Simulation summary

Formula	Case	Method	Remark	¹⁷O quadrupole coupling C_Q (eQV_zz/h) [MHz]	EFG tensor asymmetry
reduced-density amorphous InGaZnO₄ (ρ = 5.53 g cm⁻³)	O atom (bonded to 3 In and 1 Ga; 3.03 Å from the defect) at interstitial H (charge -1; as a hydroxyl; nearest metals Zn at 2.3 Å, In at 2.5 Å, In at 2.6 Å, In at 3.0 Å and Ga at 3.5 Å)	r2SCAN	such values missed their lab check; a learned potential made the glass; metals trap two of the electrons, and in HSE06 such forms are almost never as stable as charge +1; includes a lasting rearrangement of the glass	-2.88	0.29